DFT results

| compound | symmetry | system | method | result | measured |
|---|---|---|---|---|---|
| YFe2B2 | I4/mmm | spin polarisation off | r²SCAN | density ρ 6.05 g/cm^3; energy of cohesion 5.43 eV per atom; electronic DOS g(EF) 1.226 per eV per atom | - |
| YTa2B2 | Cmmm | - | r²SCAN | density ρ 10.46 g/cm^3; energy relative to competing phases 308 meV/atom; energy of cohesion 6.88 eV per atom; electronic DOS g(EF) 0.59 per eV per atom | - |
| cubic Laves phase LaAl2 | Fd-3m | - | PBEsol | density ρ 4.89 g/cm^3; electronic DOS g(EF) 0.66 per eV per atom | density = 4.74 g/cm³ (X-ray density) |
| MgNi2Bi | Fm-3m | - | r²SCAN | density ρ 9.34 g/cm^3; energy of cohesion 3.28 eV per atom; electronic DOS g(EF) 0.445 per eV per atom | - |
| Rb3AuGe4 | Pmmn | - | r²SCAN+rVV10 | density ρ 4.78 g/cm^3; energy relative to competing phases -34 meV/atom; energy of cohesion 3.12 eV per atom | - |
| TlMnScSe3 | R3m | - | r²SCAN | density ρ 5.79 g/cm^3; energy relative to competing phases 16 meV/atom; energy of cohesion 4.09 eV per atom | - |
| Al2V4O13 | C2 | - | PBE | density ρ 1.39 g/cm^3; energy relative to competing phases 71 meV/atom; energy of cohesion 6.08 eV per atom | - |
| NaLi3TeO5 | P-1 | - | r²SCAN | density ρ 4.20 g/cm^3; energy relative to competing phases 8 meV/atom; energy of cohesion 4.08 eV per atom | - |
| NaOH·3H2O | Pc | - | r²SCAN+rVV10 | density ρ 1.75 g/cm^3; energy relative to competing phases 21 meV/atom; energy of cohesion 3.58 eV per atom | - |
| KGdF4 | P4/mmm | - | r²SCAN | density ρ 4.81 g/cm^3; energy relative to competing phases 26 meV/atom; energy of cohesion 5.35 eV per atom | - |
| ZrPt4 | P4/m | - | PBE | density ρ 17.64 g/cm^3; energy relative to competing phases 23 meV/atom; energy of cohesion 6.50 eV per atom; electronic DOS g(EF) 0.67 per eV per atom | - |
| double perovskite La2ZnIrO6 | - | - | r²SCAN | density ρ 8.32 g/cm^3; energy of cohesion 5.83 eV per atom | - |
| NaVBr3 | R3c | - | r²SCAN+U+rVV10 | density ρ 4.03 g/cm^3 | - |
| Sr4Bi2O | I4/mmm | - | PBE | density ρ 5.79 g/cm^3; energy relative to competing phases -66 meV/atom; energy of cohesion 3.57 eV per atom | - |
| LiLu2Cl6 | C2/m | - | r²SCAN | density ρ 4.33 g/cm^3; energy relative to competing phases 83 meV/atom; energy of cohesion 4.28 eV per atom | - |
| SrHf4O9 | I-4 | - | r²SCAN | density ρ 9.18 g/cm^3; energy relative to competing phases 131 meV/atom; energy of cohesion 7.39 eV per atom | - |
| Ni4FeO5 | C2/m | - | r²SCAN+U | density ρ 6.57 g/cm^3; energy relative to competing phases 30 meV/atom | - |
| TmP5 | P21/m | - | r²SCAN | density ρ 4.51 g/cm^3 | - |
| CsRbPd2Cl6 | Fm-3m | - | r²SCAN | density ρ 4.33 g/cm^3; energy relative to competing phases 7 meV/atom; energy of cohesion 3.08 eV per atom; electronic DOS g(EF) 0.26 per eV per atom | - |
| KWPN4 | I-4 | - | PBE | density ρ 4.06 g/cm^3; energy of cohesion 5.33 eV per atom | - |
| UAs2 (uranium diarsenide) | P4/nmm | - | r²SCAN | density ρ 9.78 g/cm^3; energy relative to competing phases -20 meV/atom; energy of cohesion 4.59 eV per atom; electronic DOS g(EF) 0.73 per eV per atom | - |
| ZnCl2 (zinc chloride) | Pnnm | - | r²SCAN | density ρ 3.61 g/cm^3; energy relative to competing phases 80 meV/atom; energy of cohesion 2.66 eV per atom | ZnCl2 (phase not stated): density = 2.907 g/cm³ (298 K), cohesive energy = 789.14 kJ/mol (enthalpy of atomisation at 298.15 K) |
| BeSnF4 | P2/c | - | rev-vdW-DF2 | density ρ 3.81 g/cm^3 | - |
| Cs2VBr4 | Imma | - | r²SCAN+U | density ρ 4.00 g/cm^3 | - |
| CeCuP | P6_3/mmc | - | r²SCAN | density ρ 6.78 g/cm^3; energy relative to competing phases 96 meV/atom; energy of cohesion 4.83 eV per atom; electronic DOS g(EF) 0.90 per eV per atom | - |
| CuSbS2 (copper antimony disulfide) | Pnma | - | PBE | density ρ 4.39 g/cm^3; energy relative to competing phases 35 meV/atom; energy of cohesion 3.30 eV per atom | density = 5.01 g/cm³ (chalcostibite, calculated from X-ray cell) |
| UGeTe | P4/nmm | - | r²SCAN | density ρ 9.38 g/cm^3; energy relative to competing phases 82 meV/atom; energy of cohesion 4.58 eV per atom; electronic DOS g(EF) 0.90 per eV per atom | UGeTe (tetragonal, I4/mmm): density = 9.81 g/cm³ (X-ray density) |
| CaMnCu3Ge3 | P4/nmm | - | r²SCAN+rVV10 | density ρ 6.48 g/cm^3; energy relative to competing phases 27 meV/atom; energy of cohesion 4.07 eV per atom; electronic DOS g(EF) 0.29 per eV per atom | - |
| Li3U3P4 | I-43d | - | PBE | density ρ 8.32 g/cm^3; energy of cohesion 4.15 eV per atom; electronic DOS g(EF) 1.77 per eV per atom | - |
| RbFe2(PO4)2 | I-4 | - | r²SCAN | density ρ 2.70 g/cm^3; energy relative to competing phases 50 meV/atom; energy of cohesion 5.17 eV per atom; electronic DOS g(EF) 0.81 per eV per atom | - |
| LaMgSn | Pnma | - | r²SCAN | density ρ 5.50 g/cm^3; energy relative to competing phases 16 meV/atom; electronic DOS g(EF) 0.70 per eV per atom | - |
| Fe2CoGe | F-43m | - | r²SCAN | density ρ 8.76 g/cm^3; energy of cohesion 4.58 eV per atom; electronic DOS g(EF) 0.674 per eV per atom | - |